DFT results

r2SCAN run on amorphous InGaZnO_x (In/Ga/Zn molar ratio 3/1/2), O atom (bonded to 4 In; to 4 In and 1 Zn without the defect; 3.76 Å from the defect) at an O vacancy (charge +2; the missing O was bonded to 3 In and 1 Ga; nearest metals Ga at 2.2 Å, In at 2.3 Å, In at 2.4 Å, In at 2.5 Å and Zn at 3.2 Å) (remark: not checked against measurements; a learned potential made the glass; without the cell's charged background, about 0.2 eV higher per unit of positive charge; with the core hole its sign may differ) finished: O 1s binding energy shift in the initial-state approximation, relative to the O mean in the pristine film = 0.13 eV, initial-state O 1s core-level shift (CLS) from the same atom's binding energy in the pristine structure = 0.47 eV
r2SCAN run on underdense amorphous InGaZnO4 of density 4.75 g/cm³, O atom (of a hydroxyl; neighbours In at 2.24 Å (which has 6 O), In at 2.25 Å (6 O), In at 2.26 Å (5 O); H at 0.976 Å; 0.98 Å from the defect) at interstitial H (charge -1; as a hydroxyl; nearest metals In at 2.7 Å, In at 2.8 Å, In at 2.8 Å, Ga at 2.8 Å and Ga at 2.9 Å) (remark: not checked against measurements; a learned potential made the glass; it may ionize in a larger cell; metals trap two of the electrons, and in HSE06 such forms are almost never as stable as charge +1; includes a lasting rearrangement of the glass; without the cell's charged background, about 0.2 eV higher per unit of positive charge; with the core hole its sign may differ) finished: O 1s binding energy shift in the initial-state approximation, relative to the O mean in the pristine film = 1.20 eV, initial-state O 1s core-level shift (CLS) from the same atom's binding energy in the pristine structure = 1.70 eV
r2SCAN run on amorphous InGaZnO_x (In/Ga/Zn molar ratio 4/2/3), O atom (bonded to 1 In, 1 Ga and 2 Zn; 3.83 Å from the defect) at interstitial H (charge +1; as a hydroxyl; nearest metals Zn at 2.4 Å, In at 2.5 Å, Zn at 2.5 Å, In at 2.6 Å and In at 2.6 Å) (remark: not checked against measurements; a learned potential made the glass; without the cell's charged background, about 0.2 eV higher per unit of positive charge; with the core hole its sign may differ) finished: O 1s binding energy shift in the initial-state approximation, relative to the O mean in the pristine film = 0.46 eV, initial-state O 1s core-level shift (CLS) from the same atom's binding energy in the pristine structure = 0.08 eV
r2SCAN run on amorphous InGaZnO_x (In/Ga/Zn molar ratio 1/1/4), O atom (bonded to 1 Ga and 3 Zn; 3.92 Å from the defect) at interstitial H (charge -1; as a hydroxyl; nearest metals Zn at 2.3 Å, In at 2.6 Å, Ga at 2.7 Å, In at 2.8 Å and Ga at 2.8 Å) (remark: not checked against measurements; a learned potential made the glass; it may ionize in a larger cell; metals trap two of the electrons, and in HSE06 such forms are almost never as stable as charge +1; without the cell's charged background, about 0.2 eV higher per unit of positive charge; with the core hole its sign may differ) finished: O 1s binding energy shift in the initial-state approximation, relative to the O mean in the pristine film = -0.43 eV, initial-state O 1s core-level shift (CLS) from the same atom's binding energy in the pristine structure = 0.26 eV
r2SCAN run on amorphous InGaZnO_x (In/Ga/Zn molar ratio 10/1/1), O atom (bonded to 4 In; 3.33 Å from the defect) at interstitial H (charge -1; as a hydroxyl; nearest metals Ga at 2.4 Å, In at 2.4 Å, Zn at 2.6 Å, In at 2.8 Å and In at 3.1 Å) (remark: not checked against measurements; a learned potential made the glass; metals trap two of the electrons, and in HSE06 such forms are almost never as stable as charge +1; includes a lasting rearrangement of the glass; without the cell's charged background, about 0.2 eV higher per unit of positive charge; with the core hole its sign may differ) finished: O 1s binding energy shift in the initial-state approximation, relative to the O mean in the pristine film = 0.04 eV, initial-state O 1s core-level shift (CLS) from the same atom's binding energy in the pristine structure = -0.22 eV
r2SCAN run on amorphous InGaZnO_x (In/Ga/Zn molar ratio 4/1/1), O atom (neighbours Ga at 1.82 Å (which has 4 O), Zn at 1.85 Å (4 O), In at 2.22 Å (4 O); 3.37 Å from the defect) at an O vacancy (charge 0; the missing O was bonded to 3 In and 1 Ga; nearest metals Ga at 1.5 Å, In at 1.8 Å, In at 2.3 Å, In at 2.8 Å and In at 3.8 Å) (remark: not checked against measurements; a learned potential made the glass; with the core hole its sign may differ) finished: O 1s binding energy shift in the initial-state approximation, relative to the O mean in the pristine film = 0.05 eV, initial-state O 1s core-level shift (CLS) from the same atom's binding energy in the pristine structure = -0.25 eV
r2SCAN run on amorphous Ga2O3, O atom (bonded to 3 Ga; 3.48 Å from the defect) at interstitial H (charge -1; as a hydroxyl; nearest metals Ga at 2.5 Å, Ga at 2.6 Å, Ga at 2.6 Å, Ga at 2.7 Å and Ga at 3.0 Å) (remark: not checked against measurements; a learned potential made the glass; metals trap two of the electrons, and in HSE06 such forms are almost never as stable as charge +1; without the cell's charged background, about 0.2 eV higher per unit of positive charge; with the core hole its sign may differ) finished: O 1s binding energy shift in the initial-state approximation, relative to the O mean in the pristine film = 0.23 eV, initial-state O 1s core-level shift (CLS) from the same atom's binding energy in the pristine structure = -0.19 eV
r2SCAN run on amorphous In-Ga-Zn oxide (In:Ga:Zn = 1:1:2), O atom (bonded to 1 In and 2 Zn; 2.93 Å from the defect) at interstitial H (charge -1; as H on metal; nearest metals Zn at 1.7 Å, Zn at 1.7 Å, Zn at 2.7 Å, In at 2.9 Å and Zn at 3.0 Å) (remark: not checked against measurements; a learned potential made the glass; usually not the lowest form at this charge; without the cell's charged background, about 0.2 eV higher per unit of positive charge; with the core hole its sign may differ) finished: O 1s binding energy shift in the initial-state approximation, relative to the O mean in the pristine film = -0.59 eV, initial-state O 1s core-level shift (CLS) from the same atom's binding energy in the pristine structure = -0.03 eV
r2SCAN run on amorphous In-Ga-Zn oxide (In:Ga:Zn = 2:1:1), O atom (bonded to 2 In and 2 Ga; 3.09 Å from the defect) at an O vacancy (charge 0; the missing O was bonded to 3 In and 1 Zn; nearest metals In at 1.8 Å, In at 2.0 Å, Zn at 2.1 Å, In at 2.6 Å and Ga at 3.3 Å) (remark: not checked against measurements; a learned potential made the glass; with the core hole its sign may differ) finished: O 1s binding energy shift in the initial-state approximation, relative to the O mean in the pristine film = -0.17 eV, initial-state O 1s core-level shift (CLS) from the same atom's binding energy in the pristine structure = 0.09 eV
r2SCAN run on amorphous In-Zn mixed oxide with a molar In-to-Zn ratio of 1:3, O atom (bonded to 3 In and 1 Zn; 3.10 Å from the defect) at an O vacancy holding two H (charge +2; as one H on metal and a hydroxyl; the missing O was bonded to 1 In and 3 Zn; nearest metals Zn at 1.9 Å, Zn at 1.9 Å, In at 2.4 Å, Zn at 2.5 Å and Zn at 3.0 Å) (remark: not checked against measurements; a learned potential made the glass; without the cell's charged background, about 0.2 eV higher per unit of positive charge; with the core hole its sign may differ) finished: O 1s binding energy shift in the initial-state approximation, relative to the O mean in the pristine film = 0.18 eV, initial-state O 1s core-level shift (CLS) from the same atom's binding energy in the pristine structure = 0.13 eV
r2SCAN run on amorphous In-Ga mixed oxide with a molar In-to-Ga ratio of 2:1, O atom (bonded to 3 In and 1 Ga; 2.82 Å from the defect) at an O vacancy holding two H (charge 0; as two H on metals; the missing O was bonded to 3 In and 1 Ga; nearest metals Ga at 1.9 Å, In at 2.2 Å, In at 2.3 Å, In at 2.5 Å and In at 3.4 Å) (remark: not checked against measurements; a learned potential made the glass; with the core hole its sign may differ) finished: O 1s binding energy shift in the initial-state approximation, relative to the O mean in the pristine film = 0.31 eV, initial-state O 1s core-level shift (CLS) from the same atom's binding energy in the pristine structure = -0.03 eV